DFT results

Q: What does r2SCAN give for CaY2Pt3 (P4/mmm, #123)?
A: The Y–Pt nearest-neighbor distance is 2.93 Å and the Ca–Pt nearest-neighbor distance is 3.11 Å.

Q: What does r2SCAN give for Sc5MgNi6 (Immm, #71)?
A: The free-carrier plasma frequency is 4.80 eV, the Fermi velocity vF (rms) is 4.67 ×10⁵ m/s, the ρ0 × λ is 10.5 ×10⁻¹⁶ Ω m², the lowest free-carrier plasma energy is 4.46 eV, the largest intraband plasma frequency is 5.39 eV and the figure of merit ρλ along the optimal transport axis is 8.66 ×10⁻¹⁶ Ω m².

Task: estimate the r2SCAN+rVV10 result for C6H4N3Cl (P-1, #2).
Answer: electron effective mass m* 6.30 m₀

Q: What does r2SCAN give for Hf3TaAl2C2 (P3m1, #156)?
A: The position of the reflectivity dip is 480 nm and the dip reflectance is 41 %.

Q: What does r2SCAN give for Hf6Ru7Ga16 (Fm-3m, #225)?
A: The bulk elastic modulus is 155 GPa.

Q: What does r2SCAN shifted to the HSE06 gap give for LiZrIrSn (F-43m, #216)?
A: The optical absorption coefficient for vertical transitions at a wavelength of 589 nm is 0.00 per μm and the ideal solar cell efficiency for a 0.5 μm thick absorber with direct absorption only is 8.1 %.

Task: estimate the r2SCAN+U result for BiMoO4 (Pnc2, #30).
Answer: E_form -1.73 eV/atom

Task: estimate the r2SCAN result for Y2Au2Zn3 (C2/m, #12).
Answer: elastic shear modulus 33.7 GPa, Young modulus 90.5 GPa, Poisson ratio (ν) 0.34, density 9.32 g/cc, bulk modulus −V(∂P/∂V) 94.0 GPa and universal elastic anisotropy (AU) 0.66

Task: estimate the r2SCAN result for skutterudite NdPt4Ge12.
Answer: bulk elastic modulus 119 GPa

Task: estimate the r2SCAN+rVV10 result for KCe2Se3 (P63/mmc, #194).
Answer: cell volume per atom 29.7 Å^3/atom

Q: What does r2SCAN give for In5Ga4 (C2/m)?
A: The mean Bader atomic volume of indium is 25.1 Å3 and the mean Bader atomic volume of gallium is 21.0 Å3.

Q: What does r2SCAN give for Ag4Au8In (Pmm2)?
A: The free-carrier plasma frequency is 6.52 eV, the Fermi velocity vF (rms) is 10.5 ×10⁵ m/s, the ρ0 × λ is 12.6 ×10⁻¹⁶ Ω m², the lowest free-carrier plasma energy is 5.58 eV, the largest intraband plasma frequency is 7.40 eV and the figure of merit ρλ along the optimal transport axis is 9.46 ×10⁻¹⁶ Ω m².

Q: What does r2SCAN give for FrKF4 (C2/c, #15)?
A: The cell volume per atom is 26.1 Å^3/atom.

Q: What does r2SCAN give for YAgZn3 (Cmcm, #63)?
A: The real part of the dielectric function at 633 nm is -12 and the imaginary permittivity ε″ at 633 nm is 9.0.

Task: estimate the r2SCAN result for BaNi3Ge2 (C2/m).
Answer: average net Bader charge per Ba atom 1.21 e, average net Bader charge per Ni atom -0.16 e and average net Bader charge per Ge atom -0.36 e

Q: What does HSE06 give for Cs2PdTeO6 (P-3m1)?
A: The calculated band gap Eg is 3.78 eV.